Calculated properties

r2SCAN meta-GGA run on MgFeRh2 (No. 123) finished: zz component of the Mg electric-field-gradient tensor in its principal axis system = 0.08 ×10²¹ V/m², η of the EFG at Mg = 0.00, Mg quadrupolar coupling magnitude = 0.382 MHz, highest ν_NQR(Mg) = 0.115 MHz, zz component of the Fe electric-field-gradient tensor in its principal axis system = 0.82 ×10²¹ V/m², η of the EFG at Fe = 0.00
r2SCAN meta-GGA run on La2Mg4NiIr (Amm2) finished: zz component of the Ni electric-field-gradient tensor in its principal axis system = 5.11 ×10²¹ V/m², η of the EFG at Ni = 0.63, Ni quadrupolar coupling magnitude = 20.0 MHz, highest ν_NQR(Ni) = 10.6 MHz
r2SCAN meta-GGA run on BaAgSi (Immm) finished: zz component of the Ba electric-field-gradient tensor in its principal axis system = 5.12 ×10²¹ V/m², η of the EFG at Ba = 0.67, Ba quadrupolar coupling magnitude = 29.2 MHz, highest ν_NQR(Ba) = 15.7 MHz, zz component of the Ag electric-field-gradient tensor in its principal axis system = 11.1 ×10²¹ V/m², η of the EFG at Ag = 0.99
r²SCAN+rVV10 run on BaAg2SiSe2S2 (No. 5) finished: zz component of the Ag electric-field-gradient tensor in its principal axis system = -11.9 ×10²¹ V/m², η of the EFG at Ag = 0.72, zz component of the Ba electric-field-gradient tensor in its principal axis system = -3.79 ×10²¹ V/m², η of the EFG at Ba = 0.17, Ba quadrupolar coupling magnitude = 21.6 MHz, highest ν_NQR(Ba) = 10.9 MHz
r2SCAN meta-GGA run on Nb2FeAl3 (No. 194) finished: zz component of the Nb electric-field-gradient tensor in its principal axis system = 0.93 ×10²¹ V/m², η of the EFG at Nb = 0.00, Nb quadrupolar coupling magnitude = 7.17 MHz, highest ν_NQR(Nb) = 1.20 MHz, zz component of the Fe electric-field-gradient tensor in its principal axis system = 1.44 ×10²¹ V/m², η of the EFG at Fe = 0.00
r²SCAN+rVV10 run on K2La2SnS6 (C2/m) finished: zz component of the K electric-field-gradient tensor in its principal axis system = -1.73 ×10²¹ V/m², η of the EFG at K = 0.13, K quadrupolar coupling magnitude = 2.52 MHz, highest ν_NQR(K) = 1.27 MHz, zz component of the La electric-field-gradient tensor in its principal axis system = 7.97 ×10²¹ V/m², η of the EFG at La = 0.21
r2SCAN meta-GGA run on PbHClF2 (No. 11) finished: zz component of the Pb electric-field-gradient tensor in its principal axis system = 4.77 ×10²¹ V/m², η of the EFG at Pb = 0.95, zz component of the H electric-field-gradient tensor in its principal axis system = 1.98 ×10²¹ V/m², η of the EFG at H = 0.00, H quadrupolar coupling magnitude = 0.137 MHz, highest ν_NQR(H) = 0.103 MHz
r²SCAN+U run on Cu3ZnCr4O12 (Im-3) finished: zz component of the Cu electric-field-gradient tensor in its principal axis system = -10.9 ×10²¹ V/m², η of the EFG at Cu = 0.25, Cu quadrupolar coupling magnitude = 57.8 MHz, highest ν_NQR(Cu) = 29.2 MHz, zz component of the Zn electric-field-gradient tensor in its principal axis system = 0.00 ×10²¹ V/m², zz component of the Cr electric-field-gradient tensor in its principal axis system = 0.07 ×10²¹ V/m²
r2SCAN meta-GGA run on Yb2O2(CN2) (No. 164) finished: zz component of the N electric-field-gradient tensor in its principal axis system = 1.63 ×10²¹ V/m², η of the EFG at N = 0.00, N quadrupolar coupling magnitude = 0.804 MHz, highest ν_NQR(N) = 0.603 MHz
r²SCAN+rVV10 run on LiPbMgCl5 (C2/c) finished: zz component of the Li electric-field-gradient tensor in its principal axis system = 0.038 ×10²¹ V/m², η of the EFG at Li = 0.50, Li quadrupolar coupling magnitude = 0.037 MHz, highest ν_NQR(Li) = 0.019 MHz, zz component of the Pb electric-field-gradient tensor in its principal axis system = 29.2 ×10²¹ V/m², η of the EFG at Pb = 0.31
r2SCAN meta-GGA run on BaLa2CoS5 (I4/mcm) finished: zz component of the Ba electric-field-gradient tensor in its principal axis system = -3.38 ×10²¹ V/m², η of the EFG at Ba = 0.00, Ba quadrupolar coupling magnitude = 19.3 MHz, highest ν_NQR(Ba) = 9.66 MHz, zz component of the La electric-field-gradient tensor in its principal axis system = -4.58 ×10²¹ V/m², η of the EFG at La = 0.36
r2SCAN meta-GGA run on AgInS2 (R-3m) finished: zz component of the Ag electric-field-gradient tensor in its principal axis system = -21.6 ×10²¹ V/m², η of the EFG at Ag = 0.00, zz component of the In electric-field-gradient tensor in its principal axis system = 1.54 ×10²¹ V/m², η of the EFG at In = 0.00, In quadrupolar coupling magnitude = 28.8 MHz, highest ν_NQR(In) = 4.80 MHz
r²SCAN+U run on CsVP2O7 (No. 14) finished: zz component of the Cs electric-field-gradient tensor in its principal axis system = -8.80 ×10²¹ V/m², η of the EFG at Cs = 0.89, Cs quadrupolar coupling magnitude = 0.730 MHz, highest ν_NQR(Cs) = 0.143 MHz, zz component of the V electric-field-gradient tensor in its principal axis system = -9.09 ×10²¹ V/m², η of the EFG at V = 0.09
r2SCAN meta-GGA run on YNiAs (P-6m2) finished: zz component of the Y electric-field-gradient tensor in its principal axis system = 0.42 ×10²¹ V/m², η of the EFG at Y = 0.00, zz component of the Ni electric-field-gradient tensor in its principal axis system = 3.94 ×10²¹ V/m², η of the EFG at Ni = 0.00, Ni quadrupolar coupling magnitude = 15.4 MHz, highest ν_NQR(Ni) = 7.71 MHz
r2SCAN meta-GGA run on Na2TaNbSe4 (No. 187) finished: zz component of the Na electric-field-gradient tensor in its principal axis system = -0.74 ×10²¹ V/m², η of the EFG at Na = 0.00, Na quadrupolar coupling magnitude = 1.87 MHz, highest ν_NQR(Na) = 0.934 MHz, zz component of the Ta electric-field-gradient tensor in its principal axis system = -9.35 ×10²¹ V/m², η of the EFG at Ta = 0.00
r2SCAN meta-GGA run on EuBe3O4 (No. 190) finished: zz component of the Eu electric-field-gradient tensor in its principal axis system = -9.45 ×10²¹ V/m², η of the EFG at Eu = 0.00, Eu quadrupolar coupling magnitude = 206 MHz, highest ν_NQR(Eu) = 61.9 MHz
r2SCAN meta-GGA run on LaCuAlGe2 (I-4m2) finished: zz component of the La electric-field-gradient tensor in its principal axis system = 4.56 ×10²¹ V/m², η of the EFG at La = 0.00, La quadrupolar coupling magnitude = 22.7 MHz, highest ν_NQR(La) = 4.87 MHz, zz component of the Cu electric-field-gradient tensor in its principal axis system = -1.23 ×10²¹ V/m², η of the EFG at Cu = 0.00
r²SCAN+rVV10 run on AgAl2Se4 (No. 82) finished: zz component of the Ag electric-field-gradient tensor in its principal axis system = 0.94 ×10²¹ V/m², η of the EFG at Ag = 0.00, zz component of the Se electric-field-gradient tensor in its principal axis system = -9.46 ×10²¹ V/m², η of the EFG at Se = 0.27
r2SCAN meta-GGA run on Sc2FeAuC (No. 123) finished: zz component of the Sc electric-field-gradient tensor in its principal axis system = -7.71 ×10²¹ V/m², η of the EFG at Sc = 0.17, Sc quadrupolar coupling magnitude = 41.0 MHz, highest ν_NQR(Sc) = 8.76 MHz, zz component of the Fe electric-field-gradient tensor in its principal axis system = -10.6 ×10²¹ V/m², η of the EFG at Fe = 0.00
r²SCAN+rVV10 run on Li2HgGeSe4 (No. 121) finished: zz component of the Li electric-field-gradient tensor in its principal axis system = -0.038 ×10²¹ V/m², η of the EFG at Li = 0.00, Li quadrupolar coupling magnitude = 0.037 MHz, highest ν_NQR(Li) = 0.018 MHz, zz component of the Ge electric-field-gradient tensor in its principal axis system = -1.16 ×10²¹ V/m², η of the EFG at Ge = 0.00
r2SCAN meta-GGA run on La6Cu2Sn7 (No. 12) finished: zz component of the Cu electric-field-gradient tensor in its principal axis system = 1.03 ×10²¹ V/m², η of the EFG at Cu = 0.12, Cu quadrupolar coupling magnitude = 5.46 MHz, highest ν_NQR(Cu) = 2.74 MHz
r2SCAN meta-GGA run on MgIn2S4 (No. 62) finished: zz component of the Mg electric-field-gradient tensor in its principal axis system = -0.73 ×10²¹ V/m², η of the EFG at Mg = 0.30, Mg quadrupolar coupling magnitude = 3.51 MHz, highest ν_NQR(Mg) = 1.04 MHz
r²SCAN+U+rVV10 run on C12H22Cl2CoN2O12 (No. 2) finished: zz component of the N electric-field-gradient tensor in its principal axis system = -8.44 ×10²¹ V/m², η of the EFG at N = 0.08, N quadrupolar coupling magnitude = 4.17 MHz, highest ν_NQR(N) = 3.21 MHz, zz component of the Co electric-field-gradient tensor in its principal axis system = -11.5 ×10²¹ V/m², η of the EFG at Co = 0.68
r²SCAN+rVV10 run on Cs2CdZrS4 (No. 70) finished: zz component of the Cs electric-field-gradient tensor in its principal axis system = 4.86 ×10²¹ V/m², η of the EFG at Cs = 0.16, Cs quadrupolar coupling magnitude = 0.403 MHz, highest ν_NQR(Cs) = 0.086 MHz, zz component of the Cd electric-field-gradient tensor in its principal axis system = -7.09 ×10²¹ V/m², η of the EFG at Cd = 0.12
r²SCAN+rVV10 run on Tl5Rh2Cl12 (No. 12) finished: zz component of the Rh electric-field-gradient tensor in its principal axis system = -7.45 ×10²¹ V/m², η of the EFG at Rh = 0.14
r2SCAN meta-GGA run on Rb2SbO(OH)5 (No. 2) finished: zz component of the Sb electric-field-gradient tensor in its principal axis system = -14.0 ×10²¹ V/m², η of the EFG at Sb = 0.22, Sb quadrupolar coupling magnitude = 184 MHz, highest ν_NQR(Sb) = 54.6 MHz
r²SCAN+rVV10 run on Tl2HfI6 (No. 148) finished: zz component of the I electric-field-gradient tensor in its principal axis system = 17.1 ×10²¹ V/m², η of the EFG at I = 0.08, I quadrupolar coupling magnitude = 284 MHz, highest ν_NQR(I) = 85.1 MHz
r2SCAN meta-GGA run on Hf3Ni2CuAl3 (No. 189) finished: zz component of the Al electric-field-gradient tensor in its principal axis system = -1.04 ×10²¹ V/m², η of the EFG at Al = 0.93, Al quadrupolar coupling magnitude = 3.68 MHz, highest ν_NQR(Al) = 0.983 MHz
r2SCAN meta-GGA run on Rh2NiSb (No. 59) finished: zz component of the Rh electric-field-gradient tensor in its principal axis system = -1.45 ×10²¹ V/m², η of the EFG at Rh = 0.76, zz component of the Ni electric-field-gradient tensor in its principal axis system = -3.45 ×10²¹ V/m², η of the EFG at Ni = 0.00, Ni quadrupolar coupling magnitude = 13.5 MHz, highest ν_NQR(Ni) = 6.77 MHz
r2SCAN meta-GGA run on WRh2Cu (Pmmn) finished: zz component of the W electric-field-gradient tensor in its principal axis system = 6.85 ×10²¹ V/m², η of the EFG at W = 0.54, zz component of the Rh electric-field-gradient tensor in its principal axis system = -2.92 ×10²¹ V/m², η of the EFG at Rh = 0.18, zz component of the Cu electric-field-gradient tensor in its principal axis system = 1.90 ×10²¹ V/m², η of the EFG at Cu = 0.22
r²SCAN+rVV10 run on NpCl3F (No. 12) finished: zz component of the F electric-field-gradient tensor in its principal axis system = 3.57 ×10²¹ V/m², η of the EFG at F = 0.33
r2SCAN meta-GGA run on MgFe6Sn6 (No. 191) finished: zz component of the Mg electric-field-gradient tensor in its principal axis system = -0.38 ×10²¹ V/m², η of the EFG at Mg = 0.00, Mg quadrupolar coupling magnitude = 1.82 MHz, highest ν_NQR(Mg) = 0.547 MHz, zz component of the Fe electric-field-gradient tensor in its principal axis system = -3.78 ×10²¹ V/m², η of the EFG at Fe = 0.63